DFT results

| formula | case | method | remark | ⟨d⟩ of the stretching bonds [Å] | bond-parallel Cartesian force constant k_∥ between the two bonded atoms [eV/Å²] |
|---|---|---|---|---|---|
| OH-terminated α-cristobalite SiO2(101) with 4.9 single Si-OH groups per nm² | band of the symmetric C-H stretch of CH2 bonded to C and Si (one mode per cell) at the reacting site after the step O-H* + Si(nPr)Cl3 → O-Si(nPr)Cl2* + HCl, cell covering 1.6 square nanometres | r²SCAN+rVV10 | the product may have lower forms | 1.098 | 28.9 |
| H-covered Si(001)-2×1 | band of the antisymmetric B-H stretch of BH2 bonded to Ge and Si (one mode per cell) at the reacting site after the step BH3(g) + H* → BH2* + H2(g) (at a surface Ge atom next to Si), 2.4 nm² cell | r²SCAN+rVV10 | the product may have lower forms | 1.190 | 22.3 |